non-crystalline In–Ga–Zn oxide with [In]:[Ga]:[Zn] = 2:1:3, In atom (neighbours O at 2.02, 2.03, 2.18, 2.22 and 2.28 Å; nearest metal In at 3.23 Å; 2.66 Å from the defect) at interstitial H (charge +1; as a hydroxyl; nearest metals Zn at 2.4 Å, In at 2.7 Å, In at 2.7 Å, Zn at 2.9 Å and Zn at 3.0 Å) | DFT-r2SCAN (remark: not checked against measurements; a learned potential made the glass; without the cell's charged background, about 0.2 eV higher per unit of positive charge; with the core hole its sign may differ) | ΔE_B(In 1s, initial state) with respect to the pristine-film In average: 0.06 eV | ΔE_B(In 1s, initial state) with respect to the same site in the defect-free cell: 0.30 eV
Q³ α-cristobalite SiO₂(101) surface (4.9 SiOH nm⁻²), band of the O-H stretch of OH bonded to Hf and Si (one mode per cell) at the reacting site after the step O-HfCl(OH)2* + H2O → O-Hf(OH)3* + HCl (earlier: HfCl4 binds at O-H and loses Cl as HCl, then H2O replaces the grafted group's Cl with OH, releasing HCl (twice)), cell area 1.6 nm² | rev-vdW-DF2 (remark: the product may have lower forms) | average length of the bonds undergoing the stretching vibration: 0.979 Å
zinc blende GaP in F-43m, Sn(P), net spin moment: 2 μB for charge +1, 1 μB for charge 0 | DD-r²SCAN (remark: the spin is unsure) | (+/0) charge transition level above the VBM: 0.27 eV | (+/0) charge transition level below the CBM: 2.08 eV; vs expt.: GaP (F-43m): defect level below the conduction band = 0.072 eV (for Sn, donor); GaP (zincblende, F-43m): defect level below the conduction band = 65 meV (for Sn, donor)
the reaction Co(CO)4(g) + 2 SiH3Cl(g) → CoSi(s) + SiCl2(g) + 4 CO(g) + 3 H2(g) | rev-vdW-DF2 (remark: this method missed its lab check, putting depositions too far uphill) | ΔE_el for the reaction: 2.28 eV | ΔG_rxn (200 °C, each gas at 1 bar): -0.99 eV | ΔG_rxn (300 °C, each gas at 1 bar): -1.60 eV | ΔG_rxn (400 °C, each gas at 1 bar): -2.21 eV
amorphous form of In₂O₃, O atom (neighbours In at 2.15 Å (which has 6 O), In at 2.16 Å (5 O), In at 2.19 Å (5 O), In at 2.33 Å (4 O); 2.47 Å from the defect) at an O vacancy holding two H (charge 0; as two H on metals; the missing O was bonded to 4 In; nearest metals In at 2.0 Å, In at 2.2 Å, In at 2.3 Å, In at 2.4 Å and In at 3.3 Å) | LAK on r²SCAN geometries (remark: such values missed their lab check; a learned potential made the glass) | C_Q(¹⁷O): 2.38 MHz | EFG tensor asymmetry: 0.37
BN in F-43m, interstitial Zn, neutral, 1e20 defects/cm³ | HSE06 (partly with r²SCAN force constants) + T-matrix and Boltzmann transport (remark: the same calculation in r2SCAN missed its lab check; from a small supercell, whose images affect the defect strongly) | lattice thermal conductivity κ_L at 200 K: 318 W m⁻¹ K⁻¹ | lattice thermal conductivity κ_L at 400 K: 210 W m⁻¹ K⁻¹ | lattice thermal conductivity κ_L at 600 K: 194 W m⁻¹ K⁻¹
amorphous In-Zn oxide (In:Zn = 2:1), O atom (bonded to 2 In and 2 Zn at 2.03 to 2.16 Å), defect-free, quenched sample 7 | LAK on r²SCAN geometries (remark: such values missed their lab check; a learned potential made the glass) | C_Q(¹⁷O): -2.65 MHz
amorphous TiSi₂O₆ network, one Kr atom, energetically preferred site in one glass model, centered 3.21 Å from the nearest atom of the unperturbed network, closest approach Kr–O at 3.25 Å | r²SCAN+rVV10 (remark: not checked against measurements; a learned potential made the glass) | dissolution energy (referenced to the free gas, negative if favorable): -0.31 eV | zero-point vibrational energy (ZPVE) correction to the solution energy: 0.01 eV
Sn on C(111) diamond fully capped with H (one per top C atom), single-adatom limit | rev-vdW-DF2 (remark: the same calculation in r2SCAN+rVV10 missed its lab check on barriers; the search for paths was incomplete; a saddle lies slightly off the traced path) | lowest-barrier direction's hop activation energy: 0.005 eV
HfZrO₄ in Pc, Sr(Hf)–Ta(Hf) pair, polar orthorhombic phase, Hf and Zr in alternate (001) planes, charge -2, spin 1/2, about C1 symmetry, nucleus: Zr with 7 O at 2.07 to 2.23 Å, 3.44 Å from the atom with the most spin | DFT-HSE06 | net unpaired spin inside the atomic Voronoi polyhedron: 0.011 electrons | s contribution to the site's PAW-sphere spin magnetisation: 0.003 electrons | d-projected spin magnetization within the atom's PAW sphere: 0.008 electrons
thermal ALD of ZrSi₂ on ZrSi₂(021) with Si termination (lattice axes c < a < b), Zr(N(CH₃)₂)4 then Si₂H₆, doses: 10 Pa for 2 s then 100 Pa for 10 s, with 5 s purges | a mean-field microkinetic model on RPBE//rev-vdW-DF2 (worse than guessing on published processes) (remark: this model missed its lab check; growth from the precursor alone may be false; the model has no sink for the precursor's carbon, so any that stays limits growth; no growth of ZrSi2; that may be false, as this functional puts deposition too far uphill) | net Si gain per ALD cycle at a substrate temperature of 400 °C: 0.025 atoms/nm² | net Zr gain per ALD cycle at a substrate temperature of 400 °C: 0.00 atoms/nm²
non-crystalline In–Ga–Zn oxide with [In]:[Ga]:[Zn] = 3:2:1, O atom (bonded to 1 In and 2 Ga; 2.78 Å from the defect) at an O vacancy holding two H (charge +2; as one H on metal and a hydroxyl; the missing O was bonded to 2 In and 1 Ga; nearest metals In at 2.0 Å, In at 2.1 Å, Ga at 2.8 Å, Ga at 3.0 Å and Ga at 3.4 Å) | DFT-r2SCAN (remark: such values missed their lab check; a learned potential made the glass) | C_Q(¹⁷O): 5.15 MHz | EFG tensor asymmetry: 0.86
interstitial O near the interface of SiO2 on Si0.5Ge0.5(001) strained to Si, 2.4 Å into the amorphous SiO2 from interface 1, bonded to 2 Si at charge 0, bonded to 2 Si at charge -2 | DFT-HSE06 (remark: one site in one model; the defect moves or rebonds away from this site; its depth differs with its charge; this method missed its lab check) | isotropic 17O hyperfine parameter at the most spin-polarized atom in charge state -1: -42.5 MHz
metathesis reaction GeH₃Cl + SiH₄ → GeH₄ + SiH₃Cl in the gas phase | transition-state theory with Eckart tunneling on PBE0-D3(BJ)//ωB97X-D3(BJ) (remark: not checked against measurements) | base-10 logarithm of the limiting high-pressure rate constant k_∞ in cm³ molecule⁻¹ s⁻¹ at 100 °C: -36.4 | base-10 logarithm of the limiting high-pressure rate constant k_∞ in cm³ molecule⁻¹ s⁻¹ at 200 °C: -31.3 | base-10 logarithm of the limiting high-pressure rate constant k_∞ in cm³ molecule⁻¹ s⁻¹ at 300 °C: -27.8 | base-10 logarithm of the limiting high-pressure rate constant k_∞ in cm³ molecule⁻¹ s⁻¹ at 400 °C: -25.4
vacant Si site near the boundary between Si₄O₅N₂ and a Si(001) substrate, 1.0 Å into the Si from interface 1, at a site bonded to 1 O + 3 Si | DFT-r2SCAN (remark: one site in one model; a nearby site is lower; a lower state of another sort isn't counted; not converged with the cell's size; the same calculation in HSE06 missed its lab check) | defect effective U parameter centered on charge state -1: 0.12 eV
bare Al(111) substrate, ordered monolayer of the phosphonic acid C10H6F17O3P (R-PO(OH)2 → RPO3* + H2, R = 1H,1H,2H,2H-perfluorodecyl), grafting density 2.42 molecules/nm², 1 per simulation cell | r²SCAN+rVV10 on rev-vdW-DF2 geometries (remark: not checked against measurements) | bare-surface work function Φ_0: 4.16 eV
cleavage of SiH₄* into SiH₃* + H* on a tetragonal WSi₂(112) slab terminated by Si and pre-covered by 4.8 CH₃ per nm², surface cell area 1.24 nm² | harmonic transition-state theory on optB88-vdW//rev-vdW-DF2 (remark: the same calculation in rev-vdW-DF2 missed its lab check on clean surfaces' barriers; the saddle is mainly another motion than the bond's breaking) | log10 of the forward rate coefficient in s⁻¹ at 200 °C: 2.0 | log10 of the forward rate coefficient in s⁻¹ at 300 °C: 3.4 | log10 of the forward rate coefficient in s⁻¹ at 400 °C: 4.5 | 300 °C reverse rate constant per site at unit coverages, log10(k/s⁻¹): 4.6 | log10(s_r) at 300 °C, with s_r the reactive sticking coefficient without blocking by the layer: -8.6
amorphous In-Ga-Zn oxide (In:Ga:Zn = 2:3:1), Ga atom (with a share of the trapped electrons; neighbours O at 1.85, 1.87 and 2.06 Å; nearest metal Ga at 2.47 Å; 1.79 Å from the defect) at an O vacancy holding one H (charge -1; as H on metal; the missing O was bonded to 1 In, 2 Ga and 1 Zn; nearest metals Ga at 1.6 Å, Ga at 1.8 Å, Zn at 2.5 Å, In at 2.8 Å and Ga at 3.3 Å) | DFT-r2SCAN (remark: not checked against measurements; a learned potential made the glass; metals trap two of the electrons, and in HSE06 such forms are almost never as stable as charge +1; without the cell's charged background, about 0.2 eV higher per unit of positive charge; with the core hole its sign may differ) | ΔE_B(Ga 1s, initial state) with respect to the pristine-film Ga average: 0.08 eV | ΔE_B(Ga 1s, initial state) with respect to the same site in the defect-free cell: 0.07 eV
amorphous InGaZnO4 (cooled at 270 K/ps), metal with a share of the trapped electrons at an O vacancy holding one H (charge -1; with two electrons trapped on metals) | LAK ΔSCF on r²SCAN geometries (remark: not checked against measurements; a learned potential made the glass; most sites may ionize in a larger cell; most sites include a lasting rearrangement of the glass; most sites are probably less stable than at charge +1) | 1σ spread of the Zn 2p core-level binding-energy shift over 11 sites where that atom is Zn: 0.46 eV
gaseous IrO(hfac)(CO)2, hfac: hexafluoroacetylacetonate | ωB97X-D3(BJ) | dipole moment: 3.44 D
third saddle point along the aqueous-phase hydrolysis of the Si-N bond of the SiF₃-N(SiH₃)₂ cluster (silicon nitride model), 2 further explicit waters, in pure water, associative path; at this point: Si-O breaks and H transfer | B3LYP-D4/C-PCM | r(Si–N_leaving): 1.733 Å | abs(ν_imag): 42 cm⁻¹
reaction TiCpCl3(g) + 3/2 Si2H6(g) → TiSi2(s) + CpH(g) + SiCl2(g) + 7/2 H2(g) + HCl(g) | ωB97M-V with measured sublimation enthalpies and rev-vdW-DF2's formation energy of the solid (remark: this method missed its lab check) | enthalpy of reaction at 298 K: 1.52 eV
Si₃H₈ adsorbate on Si-terminated Mo₃Si(110) bearing 14.8 F atoms nm⁻², surface cell area 1.35 nm² | optB88-vdW//rev-vdW-DF2 (remark: the same calculation in rev-vdW-DF2 missed its lab check on clean surfaces; the surface itself rearranges; the layer rearranges into a lower form than its reference; it may split as it lands; may include a further rebuilding of the surface) | adsorbate binding energy (negative = attractive): -0.58 eV
F_O defect in a-In-Ga-O (In/Ga = 1/2), mean over 4 sites with 2 Ga around the defect's anion, Fermi level at the conduction band minimum, against ½F2 and ½O2 | DFT-HSE06 (remark: a learned potential made the glass; not checked against measurements; some sites trap no further electrons) | defect formation energy E^f[X^q] for q = +1: -0.40 eV